DFT results

Q: What does r2SCAN+SOC give for p-type transport in CaGe4O9 (C2, No. 5) (remark: The holes are so heavy that they may hop rather than move in bands, which the calculation assumes)?
A: The (PF/τ)_max (300 K) is 15 ×10¹⁰ W/(m K² s), the (PF/τ)_max (600 K) is 15 ×10¹⁰ W/(m K² s) and the (PF/τ)_max (900 K) is 15 ×10¹⁰ W/(m K² s).

Q: What does HSE06+SOC give for p-type transport in AgSr3SbO6 (R-3c, No. 167)?
A: The 900 K Seebeck coefficient when doped to 1e+18 carriers per cubic centimeter is 825 μV K⁻¹, the 900 K Seebeck coefficient when doped to 1e+19 carriers per cubic centimeter is 627 μV K⁻¹, the 900 K Seebeck coefficient when doped to 1e+20 carriers per cubic centimeter is 428 μV K⁻¹ and the 900 K Seebeck coefficient when doped to 1e+21 carriers per cubic centimeter is 229 μV K⁻¹.

Q: What does r2SCAN meta-GGA give for BeCd4S5 (I-4, No. 82)?
A: The ordinary refractive index is 2.333 and the n (E ∥ c) is 2.341.

Q: What does HSE06+SOC give for HgCu2GeSeS3 (Cm, No. 8)?
A: The S_undoped(600 K) with DOS scattering is -784 μV K⁻¹ and the S_undoped(900 K) with DOS scattering is -514 μV K⁻¹.